First-principles data

| Compound | Symmetry | System | Functional | Remark | Substitutional energy [eV] |
|---|---|---|---|---|---|
| C3 Hf1 Zr2 | I4/mmm, #139 | B dopant on a C site (next to 4 Hf and 2 Zr), site fraction 1/15 | HSE | doubtful: it includes the strain energy of another functional's geometry | 1.41 |
| Bi3 In1 Te6 | Cm, #8 | Ge dopant on a Bi site (site 3 of 3), site fraction 1/9 | DFT-LDA | doubtful: it includes the strain energy of another functional's geometry | 0.63 |
| Cu2 S4 Sn1 Zn1 | I-4, #82 | Sc dopant on a Sn site, site fraction 1/4 | HSE | doubtful: it includes the strain energy of another functional's geometry | -2.44 |
| Co3 O6 Y1 | C2/m, #12 | Ir dopant on a Co site (site 1 of 2), site fraction 1/9 | HSE | doubtful: it includes the strain energy of another functional's geometry | 2.55 |
| Hf1 Se3 | P2_1/m, #11 | Al dopant on a Se site (site 2 of 3), site fraction 1/24 | rVV10 | doubtful | -0.17 |
| L21 NbCo2Al | - | Bi dopant on a Co site, site fraction 1/16 | SevenNet-0 (machine-learned potential) | - | 3.01 |
| Hf1 Pt3 Si4 Y2 | P-4m2, #115 | Ni dopant on a Pt site (8-fold site), site fraction 1/9 | HSE | - | 1.63 |
| Ca4MgAg | P4/mmm | Cd substituting for Ag, 1 in 4 | HSE | - | -0.09 |
| Ca2 O7 Ru2 | I4_1/amd, #141 | Pd dopant on a Ru site, site fraction 1/8 | r²SCAN | - | 2.09 |
| ScIn2AlN4 | R3m | Ge substituting for Al, 1 in 4 | GGA-PBEsol | - | 3.50 |
| trirutile MgTa2O6 | - | Sc dopant on a Ta site, site fraction 1/8 | r2SCAN+D3(BJ)-ATM | - | 3.99 |
| C1 Sc2 | P-3m1, #164 | Fe dopant on a Sc site, site fraction 1/18 | rSCAN | doubtful: it includes the strain energy of another functional's geometry | 1.36 |
| Cl1 Tl1 | Fm-3m, #225 | Pb dopant on a Tl site, site fraction 1/16 | GGA-PBEsol | - | 1.18 |
| hexagonal ZnSe | - | B dopant on a Zn site, site fraction 1/18 | HSE | doubtful: it includes the strain energy of another functional's geometry | 4.28 |
| As1 Cu3 Se4 | I-42m, #121 | Ca dopant on a Cu site (site 1 of 2), site fraction 1/12 | BEEF-vdW | doubtful: it includes the strain energy of another functional's geometry | -2.67 |
| Al8 Hf3 Sc1 | Cm, #8 | Ga dopant on an Al site (site 2 of 4), site fraction 1/24 | r2SCAN+SOC | doubtful: it includes the strain energy of another functional's geometry | 0.04 |
| Ni3AuInBi | P3m1 | Pb substituting for In, 1 in 6 | GGA-PBEsol | - | 0.93 |
| Lu1 Nb1 O8 Si2 | I-4, #82 | Ge dopant on a Si site (site 2 of 2), site fraction 1/8 | r2SCAN+D3(BJ) | - | 3.51 |
| LiNbO3-type ZnTiO3 | R3c, #161 | Pb dopant on a Zn site, site fraction 1/8 | HSE | - | 2.50 |
| Ga3AlAs2Sb2 | C2 | Zn substituting for Ga (site 2 of 2), 1 in 12 | GGA-PBEsol | - | 0.54 |
| F2 Ge1 | P2_12_12_1, #19 | Pb dopant on a Ge site, site fraction 1/8 | DFT-LDA | doubtful: it includes the strain energy of another functional's geometry | -0.88 |
| tetragonal PbTiO3 | P4mm, #99 | Sn dopant on a Pb site, site fraction 1/8 | r2SCAN+rVV10 | - | 0.37 |
| Be2 Hf1 | P6/mmm, #191 | Ti dopant on a Hf site, site fraction 1/12 | r²SCAN | - | 0.25 |
| As1 S2 Sb2 | C2/m, #12 | Ga dopant on a Sb site (3-fold site), site fraction 1/12 | r2SCAN+D3(BJ)-ATM+SOC | doubtful: it includes the strain energy of another functional's geometry | 0.11 |
| CdIn2O4 | I41/amd | Cr substituting for Cd, 1 in 4 | BEEF-vdW | doubtful: it includes the strain energy of another functional's geometry | 0.32 |
| Pb2ZrTiO6 | R3m | In substituting for Pb (site 2 of 2), 1 in 8 | r²SCAN | - | 1.14 |
| Cd5 Mg1 S4 Te2 | P3m1, #156 | Se dopant on a Te site (next to 4 Cd), site fraction 1/8 | r²SCAN | - | -0.60 |
| Cr3 Mn2 V3 | Pmmm, #47 | Sn dopant on a Cr site (next to 2 Cr and 6 V), site fraction 1/12 | HSE | - | 0.03 |
| Pt3S2Se2Te2 | P3m1 | As substituting for S (site 2 of 2), 1 in 8 | PET-MAD-S 1.6 (machine-learned potential) | doubtful: it includes the strain energy of another functional's geometry | 0.09 |
| Sn3PtS3Se5 | P3m1 | Zr substituting for Pt, 1 in 4 | GGA-PBEsol | doubtful: it includes the strain energy of another functional's geometry | -2.28 |
| Cs4Re6Se13 | C2/c | Os substituting for Re (site 2 of 3), 1 in 12 | r²SCAN | - | 1.26 |
| HfZr2Se3Te3 | P3m1 | Bi substituting for Te (site 3 of 3), 1 in 12 | optPBE-vdW | doubtful: it includes the strain energy of another functional's geometry | 1.51 |